Computed values

Compound; Case; Functional; Remark; ⁷¹Ga NMR quadrupolar coupling parameter C_Q [MHz]
a-InGaZnO4 at a low density of 5.24 g/cm³; "Ga atom (bonded to 5 O; 3.09 Å from the defect) at interstitial H (charge -1; as H on metal; nearest metals Ga at 1.6 Å, In at 2.0 Å, Ga at 2.9 Å, Ga at 3.1 Å and Ga at 3.1 Å)"; HSE06 on r²SCAN geometries; "such values missed their lab check; a learned potential made the glass; usually not the lowest form at this charge"; 18.0